Calculated properties

Task: estimate the r²SCAN result for the 193Ir Mössbauer spectrum of SrIrSi in Cmce.
Answer: quadrupole splitting (Ir) 5.03 mm/s, field gradient Vzz (Ir) 29.2 ×10²¹ V/m² and field gradient's asymmetry (Ir) 0.87

Q: What does r²SCAN give for 197Au Mössbauer spectroscopy of orthorhombic AgAuY3 in Cmcm, orthorhombic?
A: The quadrupole splitting (Au) is -0.24 mm/s, the field gradient Vzz (Au) is -2.19 ×10²¹ V/m² and the field gradient's asymmetry (Au) is 0.33.

Task: estimate the r²SCAN result for 197Au Mössbauer spectroscopy of tetragonal Au2Pd4Y in I4/mmm, tetragonal.
Answer: quadrupole splitting (Au) -0.78 mm/s, field gradient Vzz (Au) -7.37 ×10²¹ V/m² and field gradient's asymmetry (Au) 0.00

Task: estimate the r²SCAN result for 197Au Mössbauer spectroscopy of tetragonal Au2RhY in P4/mmm, tetragonal.
Answer: quadrupole splitting (Au) 1.54 mm/s, field gradient Vzz (Au) 12.7 ×10²¹ V/m² and field gradient's asymmetry (Au) 0.96

Task: estimate the r²SCAN result for 193Ir Mössbauer spectroscopy of orthorhombic IrZn6 in Cmmm, orthorhombic.
Answer: quadrupole splitting (Ir) 2.36 mm/s, field gradient Vzz (Ir) 15.1 ×10²¹ V/m² and field gradient's asymmetry (Ir) 0.25

Task: estimate the r²SCAN result for 197Au Mössbauer spectroscopy of orthorhombic Al3AuV4 in Immm, orthorhombic.
Answer: quadrupole splitting (Au) 2.21 mm/s, field gradient Vzz (Au) 20.9 ×10²¹ V/m² and field gradient's asymmetry (Au) 0.05

Q: What does r²SCAN give for 193Ir Mössbauer spectroscopy of tetragonal IrNi2Ru in I-4m2, tetragonal?
A: The quadrupole splitting (Ir) is -0.44 mm/s, the field gradient Vzz (Ir) is -2.87 ×10²¹ V/m² and the field gradient's asymmetry (Ir) is 0.00.

Q: What does r²SCAN give for 197Au Mössbauer spectroscopy of monoclinic Au2NiSr8 in C2/m, monoclinic?
A: The quadrupole splitting (Au) is -1.18 mm/s, the field gradient Vzz (Au) is -10.9 ×10²¹ V/m² and the field gradient's asymmetry (Au) is 0.35.

Task: estimate the r²SCAN result for 197Au Mössbauer spectroscopy of tetragonal Ag2AuCu in P4mm, tetragonal.
Answer: quadrupole splitting (Au) 0.48 mm/s, field gradient Vzz (Au) 4.57 ×10²¹ V/m² and field gradient's asymmetry (Au) 0.00

Q: What does r²SCAN give for 193Ir Mössbauer spectroscopy of cubic Ir2O7Sr2 in Fd-3m, cubic?
A: The quadrupole splitting (Ir) is -3.05 mm/s, the field gradient Vzz (Ir) is -19.8 ×10²¹ V/m² and the field gradient's asymmetry (Ir) is 0.00.

Q: What does r²SCAN give for 197Au Mössbauer spectroscopy of orthorhombic AlAuGaSc in Pmmm, orthorhombic?
A: The quadrupole splitting (Au) is -0.63 mm/s, the field gradient Vzz (Au) is -5.83 ×10²¹ V/m² and the field gradient's asymmetry (Au) is 0.39.

Task: estimate the r2SCAN+rVV10 result for the 197Au Mössbauer spectrum of AuTeCl7 in P-1.
Answer: quadrupole splitting (Au) -0.60 mm/s, field gradient Vzz (Au) -5.24 ×10²¹ V/m² and field gradient's asymmetry (Au) 0.67

Task: estimate the r²SCAN result for 197Au Mössbauer spectroscopy of monoclinic As2AuSn in C2/m, monoclinic.
Answer: quadrupole splitting (Au) -2.30 mm/s, field gradient Vzz (Au) -20.6 ×10²¹ V/m² and field gradient's asymmetry (Au) 0.57

Q: What does r²SCAN give for 197Au Mössbauer spectroscopy of monoclinic AuLa3ORh in P2_1/m, monoclinic?
A: The quadrupole splitting (Au) is 1.35 mm/s, the field gradient Vzz (Au) is 12.5 ×10²¹ V/m² and the field gradient's asymmetry (Au) is 0.36.

Task: estimate the r²SCAN result for 193Ir Mössbauer spectroscopy of orthorhombic GeIrSc in Pnma, orthorhombic.
Answer: quadrupole splitting (Ir) -2.31 mm/s, field gradient Vzz (Ir) -14.0 ×10²¹ V/m² and field gradient's asymmetry (Ir) 0.66

Q: What does r²SCAN give for 193Ir Mössbauer spectroscopy of monoclinic Ba5Ir2 in C2/c, monoclinic?
A: The quadrupole splitting (Ir) is -1.60 mm/s, the field gradient Vzz (Ir) is -10.0 ×10²¹ V/m² and the field gradient's asymmetry (Ir) is 0.46.